We ran PET-MAD-S 1.6 (machine-learned potential) on hcp tin(0001) surface (t_film = 10.7 Å) and found that its E_surf is 0.31 J/m2. In the lab, Sn (phase not stated) shows a mean surface energy of 0.685 J/m² (at high temperature, zero creep). We ran PBEsol on Fe3AlSi2(110) surface [P4/mmm, no. 123] (t_film = 5.8 Å) and found that its E_surf is 2.44 J/m2. We ran r2SCAN+SOC on MgYPdAu(110) surface [F-43m, no. 216] (t_film = 4.8 Å) (remark: doubtful: it includes the strain energy of another functional's geometry) and found that its E_surf is 1.01 J/m2. We ran SG4 on Nb5Mo(010) surface [Cmmm, no. 65] (t_film = 13.7 Å) and found that its E_surf is 2.46 J/m2. We ran HSE06 on the (010) surface of GaAl2Sb3 [Cc] (13.0 Å film) and found that its E_surf is 0.58 J/m2. We ran HSE06 on ScAgF4(010) surface [P21/c, no. 14] (t_film = 10.3 Å) (remark: doubtful: it includes the strain energy of another functional's geometry) and found that its E_surf is 0.47 J/m2. We ran HSE06 on Pt2AgZn2(101) surface [P4/mbm, no. 127] (t_film = 10.5 Å) (remark: doubtful: it includes the strain energy of another functional's geometry) and found that its E_surf is 1.51 J/m2. We ran PBEsol on the (101) surface of SrAl2Te4 [P4/nbm] (7.7 Å film) and found that its E_surf is 0.52 J/m2. When Ca2BiF(001) surface [P21/c, no. 14] (t_film = 6.9 Å) is calculated with PET-MAD-S 1.6+D3(BJ) (machine-learned potential), the E_surf is 0.58 J/m2. We ran PBEsol on Pb4GeTe5(100) surface [I4, no. 79] (t_film = 15.0 Å) and found that its E_surf is 0.28 J/m2. We ran PET-MAD-S 1.6 (machine-learned potential) on the (110) surface of ScPt2In [Fm-3m] (4.6 Å film) and found that its E_surf is 1.05 J/m2. When PtAg2(10-11) surface [P-3m1, no. 164] (t_film = 6.9 Å) is calculated with r2SCAN+SOC (remark: doubtful: it includes the strain energy of another functional's geometry), the E_surf is 1.49 J/m2. We ran HSE06 on MgPtIn4(100) surface [I4/mcm, no. 140] (t_film = 3.4 Å) (remark: doubtful: it includes the strain energy of another functional's geometry) and found that its E_surf is 0.71 J/m2. When YZrBi(100) surface [I4/mmm, no. 139] (t_film = 4.3 Å) is calculated with PBEsol, the E_surf is 1.36 J/m2. We ran WC on MgZr2Sn(100) surface [I4/mmm, no. 139] (t_film = 6.5 Å) (remark: doubtful: it includes the strain energy of another functional's geometry) and found that its E_surf is 1.53 J/m2. We ran MS-PBEl on the (11-20) surface of Au2Sb [P63/mmc] (4.2 Å film) (remark: doubtful: it includes the strain energy of another functional's geometry) and found that its E_surf is 0.39 J/m2.